Computed values

HSE06 gives Rh replacing Zn (Rh_{Zn}) in ordered Mg0.5Zn0.5Se (P-4m2, tetragonal) (alloy with an ordered atomic arrangement) (remark: less sure for a partly filled d or f shell; the host's gap may be too narrow) a charge-state transition level (+1/0) referenced to the VBM of 0.52 eV, a charge-state transition level (+1/0) under the CBM of 2.42 eV, a charge-state transition level (0/-1) referenced to the VBM of 2.17 eV and a charge-state transition level (0/-1) under the CBM of 0.77 eV.
DD-RSH-CAM predicts that Pb replacing Mg (Pb_{Mg}) in ordered Mg0.5Zn0.5O (Pmc21, orthorhombic) (alloy with an ordered atomic arrangement) (remark: spin-orbit coupling matters here, and is left out; the host's gap may be too wide) has a charge-state transition level (+2/+1) referenced to the VBM of 2.88 eV, a charge-state transition level (+2/+1) under the CBM of 2.85 eV, a charge-state transition level (+1/0) referenced to the VBM of 3.38 eV and a charge-state transition level (+1/0) under the CBM of 2.35 eV.